* HfZr2NbN4 [Pmm2]: OFR2 density of states within about 0.2 eV of the Fermi level 0.371 states/eV per atom
* LuCoH6 [R-3m]: DFT (PBEsol) energy of formation -0.4 eV per atom